Sr₄As₂O (I4/mmm, no. 139) was studied in r²SCAN, of the electrons alone, at long wavelengths, where its optical anisotropy Δn equals 0.090 and its refractive index n equals 2.590.
thallium lead trichloride (Cmcm, no. 63) was studied in r²SCAN, of the electrons alone, where its optical anisotropy Δn equals 0.100 and its refractive index n equals 2.061.
Within HSE06, of the electrons alone, at long wavelengths, orthorhombic lanthanum gallate is found to have an optical anisotropy Δn of 0.029 and a refractive index n of 2.086.
Within HSE06, of the electrons alone, at long wavelengths, GaGe₂P (R3m, no. 160) is found to have an optical anisotropy Δn of 0.028 and a refractive index n of 3.460.
Within r²SCAN, of the electrons alone, at long wavelengths, Te₃O₅F₂ (P2₁, no. 4) is found to have an optical anisotropy Δn of 0.110 and a refractive index n of 2.080.
Within r²SCAN, of the electrons alone, ZnBe2Br6 (Pmm2) is found to have an optical anisotropy Δn of 0.086 and a refractive index n of 1.841.
Within r²SCAN, of the electrons alone, at long wavelengths, LiAuS (Cmcm, no. 63) is found to have an optical anisotropy Δn of 0.762 and a refractive index n of 2.458.
Within r²SCAN, of the electrons alone, at long wavelengths, TlLaGeCl₆ (P3, no. 143) is found to have an optical anisotropy Δn of 0.040 and a refractive index n of 2.033.
Within r²SCAN, of the electrons alone, at long wavelengths, NaLi₂Zn₃P₃ (Imm2, no. 44) is found to have an optical anisotropy Δn of 0.011 and a refractive index n of 2.982.
Within r²SCAN, of the electrons alone, at long wavelengths, PtZrSe₄ (P3̄m1, no. 164) is found to have an optical anisotropy Δn of 0.971 and a refractive index n of 3.720.
Within r²SCAN, of the electrons alone, at long wavelengths, HfNF (Pmmn, no. 59) is found to have an optical anisotropy Δn of 0.770 and a refractive index n of 2.256.
Within r²SCAN, of the electrons alone, at long wavelengths, Pb₃IBrF₄ (I4mm, no. 107) is found to have an optical anisotropy Δn of 0.244 and a refractive index n of 2.170.
Within r²SCAN, of the electrons alone, at long wavelengths, PbLa₂S₄ (Pnma, no. 62) is found to have an optical anisotropy Δn of 0.073 and a refractive index n of 2.683.
cubic perovskite sodium magnesium fluoride was studied in r²SCAN, of the electrons alone, at long wavelengths, where its optical anisotropy Δn equals 0.000 and its refractive index n equals 1.369. When NaMgF3 (neighborite) is measured, the refractive index is 1.364 (at 589 nm, single value for anisotropic crystal). When NaMgF3 (neighborite, Pnma) is measured, the size of the birefringence is 0.003 (at 589 nm).
Within r²SCAN, of the electrons alone, dolomite-type BaTi(BO3)2 (R-3) is found to have an optical anisotropy Δn of 0.232 and a refractive index n of 1.963.
Within r²SCAN, of the electrons alone, SrBiO2Cl (P4/mmm) is found to have an optical anisotropy Δn of 0.242 and a refractive index n of 2.087.
Within r²SCAN, of the electrons alone, at long wavelengths, BiSn2Se3Br (Cm) is found to have an optical anisotropy Δn of 0.976 and a refractive index n of 3.645.
Li₂CdBr₄ (I4̄2m, no. 121) was studied in r²SCAN, of the electrons alone, at long wavelengths, where its optical anisotropy Δn equals 0.006 and its refractive index n equals 1.747.
Within r²SCAN, of the electrons alone, at long wavelengths, Bi2SnTe4 (R-3m) is found to have an optical anisotropy Δn of 0.976 and a refractive index n of 5.427.
ZrSeS₂ (P2₁/m, no. 11) was studied in r²SCAN, of the electrons alone, where its optical anisotropy Δn equals 0.622 and its refractive index n equals 2.864.
Within r²SCAN, of the electrons alone, at long wavelengths, LaBiO2Te (I41/amd) is found to have an optical anisotropy Δn of 0.190 and a refractive index n of 2.872.
CsNiCl3-type caesium cadmium bromide was studied in r²SCAN, of the electrons alone, at long wavelengths, where its optical anisotropy Δn equals 0.040 and its refractive index n equals 1.818. In the lab, CsCdBr3 (P63/mmc) shows a refractive index of 1.76 (hexagonal, at 1000 nm).
Na4Si5O12 (Ima2) was studied in r²SCAN, of the electrons alone, at long wavelengths, where its optical anisotropy Δn equals 0.008 and its refractive index n equals 1.504.
potassium tetracyanopalladate(II) (I4₁/amd, no. 141) was studied in HSE06, of the electrons alone, at long wavelengths, where its optical anisotropy Δn equals 0.213 and its refractive index n equals 1.543.